Computed values

| formula | system | method | remark | effective U parameter (correlation energy) [eV] |
|---|---|---|---|---|
| an interstitial O2 molecule in amorphous InGaZnO4 of low density (5.24 g/cm³) | at a site beside a void where it rests at charge 0 as a triplet O2 molecule, with O bonded to no metal, and O bonded to no metal | DD-PBE0 | a learned potential made the glass; not checked against measurements, and a related check on crystals missed; one site in one model | -0.93 |